We ran r2SCAN on MnPtCo2 (P4/mmm) and found that its density of states within about 0.2 eV of the Fermi energy is 0.641 states/eV per atom, its average v_F is 4.663 10⁵ m/s, its electron spin polarization in an energy window around E_F is -48.77 % and its largest on-site spin moment is 3.597 Bohr magnetons. When niobium monoxide (P-6m2) is calculated with LDA (VWN), the density of states within about 0.2 eV of the Fermi energy is 0.536 states/eV per atom and the average v_F is 6.081 10⁵ m/s. When NbNi3Te4 (P-43m) is calculated with LDA+SOC, the density of states within about 0.2 eV of the Fermi energy is 1.079 states/eV per atom. When PbZnS2 (P4/mmm) (using the PbZnSe2 cell parameters) is calculated with SOGGA, the density of states within about 0.2 eV of the Fermi energy is 0.207 states/eV per atom and the average v_F is 6.747 10⁵ m/s. We ran PBEsol on RhCu4Al5 (C2/m) (+4.5% biaxial strain in the (010) plane) and found that its density of states within about 0.2 eV of the Fermi energy is 0.293 states/eV per atom, its elastic strain energy is 40.34 meV/atom and its average in-plane stress (tensile positive) is 9.009 GPa. When ZrPtSe2Te2 (P-3m1) is calculated with optB88-vdW, the density of states within about 0.2 eV of the Fermi energy is 0.305 states/eV per atom. We ran r2SCAN on LuPb (I41/amd) and found that its density of states within about 0.2 eV of the Fermi energy is 0.315 states/eV per atom and its average v_F is 6.084 10⁵ m/s. When ZrRu2N (P4/nmm) is calculated with PBEsol+SOC, the density of states within about 0.2 eV of the Fermi energy is 0.971 states/eV per atom, the largest on-site spin moment is 0.267 Bohr magnetons and the maximum on-site orbital magnetic moment (absolute value) is 0.025 Bohr magnetons. We ran optPBE-vdW on SnGe3 (R3m) (at a pressure of 1 GPa) and found that its density of states within about 0.2 eV of the Fermi energy is 0.055 states/eV per atom. We ran WC on PbGe3 (P-4m2) and found that its density of states within about 0.2 eV of the Fermi energy is 0.118 states/eV per atom. We ran r2SCAN on CuAuSn8 (C222) (+1.6% biaxial strain parallel to (010)) and found that its density of states within about 0.2 eV of the Fermi energy is 0.440 states/eV per atom, its elastic strain energy is 2.098 meV/atom and its average in-plane stress (tensile positive) is 0.607 GPa. We ran HSE06 on Y3FeGa5 (P-62m) and found that its density of states within about 0.2 eV of the Fermi energy is 0.324 states/eV per atom, its electron spin polarization in an energy window around E_F is 6.77 % and its largest on-site spin moment is 3.197 Bohr magnetons.